## PbGe2SeTe2 (P3m1), neutral selenium on the tellurium site (Se(Te)) (6-fold site), 24-atom supercell, referenced to the pure elements
PET-OMAD-S (machine-learned potential) results
formation enthalpy: -0.2 eV

## Co4NbTi (F-43m), neutral titanium on the cobalt site (Ti(Co)), calculated in a cell of 24 atoms
DFT (PBEsol) results
DOS near E_F (about ±0.4 eV): 1.359 states/eV per atom